Calculated properties

Crystal, Functional, Remark, Result
film of Zn on AlN(0001), DFT-r2SCAN, -, γ_int 1.67 J/m2
P21212 Pd7Se4(110) on R-3m KNdTe2(10-14), r2SCAN+rVV10 with HSE06 band edges, this method failed a lab check: a barrier's change between two metals on one substrate; 4f levels left out, Schottky barrier height for electrons 0.88 eV; Schottky barrier height for holes 0.71 eV
Gd5Si3 on 3C-SiC(110), r2SCAN with HSE06 band edges, this method failed its lab check; 4f levels left out, Schottky barrier height for electrons 0.47 eV; Schottky barrier height for holes 1.75 eV
P-3m1 La2O3(0001) on I-43d Bi4Si3O12(110), r2SCAN+rVV10, -, work of interfacial separation 0.78 J/m2; minimum distance across the interface d_min 2.17 Å; interface dipole -0.69 eV
hexagonal CdS(101̄0) with a cubic MgAg(111) overlayer, r2SCAN+rVV10, this method failed a lab check: work of separation, work of interfacial separation 1.18 J/m2
film of hexagonal WSe₂(0001) on zinc-blende BeTe(110), r2SCAN+rVV10 with HSE06 band edges, -, VBM of WSe₂ relative to BeTe 0.39 eV; CBM of WSe₂ relative to BeTe -0.58 eV
P4/nmm ThOS(001) on P-4m2 CdZnTe2(001) [zincblende (100)], r2SCAN+rVV10, -, work of interfacial separation 0.35 J/m2; minimum distance across the interface d_min 2.44 Å; interface dipole -0.29 eV
Fd-3m ZnGa2O4(111) on Pbcn CaNb2O6(100), r2SCAN+rVV10 with HSE06 band edges, -, VBM of ZnGa₂O₄ relative to CaNb₂O₆ 1.16 eV; CBM of ZnGa₂O₄ relative to CaNb₂O₆ 0.30 eV
film of tetragonal ZnSnAs₂(110) on cubic InP(110), r2SCAN+rVV10 with HSE06 band edges, not checked against measurements, VBM of ZnSnAs₂ relative to InP 0.52 eV; CBM of ZnSnAs₂ relative to InP -0.22 eV
Fm-3m BaS(100) on Pnna GeAsSe(001), r2SCAN+rVV10 with HSE06 band edges, -, VBM of BaS relative to GeAsSe 0.51 eV; CBM of BaS relative to GeAsSe 1.29 eV
Ba₃In electrode on amorphous Al₂O₃, DFT-r2SCAN, a learned potential made the glass; this method failed a lab check: effective work function on HfO₂, EWF 3.233 eV
WTe2 on WSi2N4, r2SCAN+rVV10 with HSE06 band edges, this method failed a lab check: barrier for holes, VBM of WSi₂N₄ relative to WTe₂ -1.024 eV